[one-shot HSE06 on r2SCAN+rVV10 orbitals and geometries] T-phase (P42/nmc) ZrO2 (100) film with 8 layers of metal ions and vacuum on both sides, hkl in the 3.6 × 3.6 × 5.2 Å cell setting, 3 H2O/37 Å² adsorbed on each face (remark: not checked against measurements): energy with respect to the bulk monoclinic (P21/c) phase and isolated H2O at 0 K = 58.5 meV per cation, E_rel of the parent crystal (reference: bulk monoclinic P21/c) = 96.6 meV per cation
[LAK ΔSCF on r2SCAN geometries] amorphous indium gallium zinc oxide with an atomic ratio of In:Ga:Zn = 2:1:3, Zn atom (neighbours O at 1.88, 1.91, 1.94 and 2.12 Å; nearest metal Ga at 2.88 Å; 2.39 Å from the defect) at interstitial H (charge +1; as a hydroxyl; nearest metals Zn at 2.4 Å, Zn at 2.4 Å, In at 2.7 Å, In at 2.8 Å and In at 2.8 Å) (remark: not checked against measurements; a learned potential made the glass; without the cell's charged background, about 0.2 eV higher per unit of positive charge): Zn 2p chemical shift in binding energy, referenced to the average of all Zn sites in the defect-free film = 0.07 eV
[transition-state theory on ωB97M-V//r2SCAN+rVV10] a-Al2O3 with a surface OH coverage of 7.2 per nm², GaCl3 adsorbed, surface cell area 1.11 nm², p = 10 Pa (remark: not checked against measurements; includes a surface proton's move; one patch of a glass that a learned potential made; the slab has a lower form): log10 θ_mol,eq (fractional, non-reactive) at 250 °C = 0.0
[r2SCAN+rVV10] a (100) superlattice of rutile TiO2 and ZrO2, 2 and 2 cation planes in turn, stress-free, space group Pc (remark: not checked against measurements): computed electronic band gap = 2.78 eV